Simulation summary

- monoclinic Li2HgSnSeTe3 (Cm): r2SCAN meta-GGA (remark: doubtful) electron effective mass m* 0.14 m₀
- VTe2 (P63mc): rMS-RPBEl magnetic moment per atom 0.44 Bohr magnetons per atom
- cubic calcium hexafluorotitanate (CaTiF6) (Fm-3m): HSE06+BSE lowest direct exciton binding energy 3.772 eV, lowest dipole-allowed exciton energy 4.556 eV, refractive index at 589 nm including excitonic effects 1.521
- rhombohedral FrRb2Ag3P2 (R-3m): r2SCAN meta-GGA (remark: doubtful) hole eff. mass (directional harmonic avg.) 0.892 m₀
- TaRh (Pmma): PBEsol+DMFT maximum long-time d-shell magnetic moment in the paramagnetic phase 0.000 μ_B, largest instantaneous d-shell magnetic moment 1.253 μ_B, mass enhancement m*/m 1.032
- trigonal BaSnWO6 (P312), on the lattice of BaPtWO6: DD-RSH-CAM theoretical lowest direct bandgap 5.693 eV
- CsH2I (Pmmn): SevenNet-0+D3(BJ) (machine-learned potential) (remark: doubtful: it relaxed to a cell whose proportions differ from the given one's by over 8%) average volume per atom 29.1 A^3/atom
- Mg3Hg2ZnTe6 (P3m1): vdW-DF2 average volume per atom 36.9 A^3/atom
- orthorhombic LuAl2N3 (Imm2): HSE06 hybrid DFT transverse acoustic velocity vT in polycrystalline form 3.430 km s⁻¹, θD from the mean sound velocity 496.0 K
- orthorhombic Ba2MgCdGa6 (C222): MS2 electronic DOS in a window of about ±0.4 eV centered on the Fermi energy 0.341 states/eV per atom
- Au2HgGeS2Te2 (C2): DFT (PBEsol) formation enthalpy -0.08 eV/atom
- Ti5MoN6 (P-62m): r2SCAN meta-GGA theoretical bandgap 0.00 eV
- SrN3Br (P21/m): r2SCAN+D3(BJ) electron effective mass m* 1.09 m₀
- In4PSb3 (P3m1), on the lattice of In4AsSb3: HSE06 hybrid DFT electronic DOS in a window of about ±0.2 eV centered on the Fermi energy 0.027 states/eV per atom
- cubic MgAg5 (F-43m): HISS (remark: without LO-TO splitting) ω_max(Γ) 253 cm⁻¹
- monoclinic LaHTeSe (Pm): PET-MAD-S 1.6+D3(BJ) (machine-learned potential) GH 17.06 GPa, E_VRH 44.80 GPa, Voigt-Reuss-Hill Poisson ratio ν_VRH 0.313